Simulation summary

rev-vdW-DF2 gives Bi2AsS2 in C2/m, #12 a net spin moment of 0.00 Bohr magnetons per atom.

r²SCAN+rVV10 predicts that Ba2TmGaSe5 in Cmc21, #36 (remark: 4f moments left out) has a net spin moment of 0.00 Bohr magnetons per atom.

r2SCAN predicts that La2O2Te in I4/mmm has a net spin moment of 0.00 Bohr magnetons per atom.

r2SCAN predicts that Mg2Pd10H in Cmm2, #35 has a net spin moment of 0.00 Bohr magnetons per atom.

r2SCAN predicts that IrTe2 in C2/m, #12 has a net spin moment of 0.00 Bohr magnetons per atom.

r²SCAN+rVV10 predicts that Pt2CdSb in Fm-3m, #225 has a net spin moment of 0.00 Bohr magnetons per atom.

r2SCAN predicts that Ba3Sn2 in R-3, #148 (remark: the magnetic order is undecided) has a net spin moment of 0.06 Bohr magnetons per atom.

r2SCAN gives Mg15Hf48MnN16 in Fmm2, #42 (remark: the magnetic order is undecided) a net spin moment of 0.00 Bohr magnetons per atom.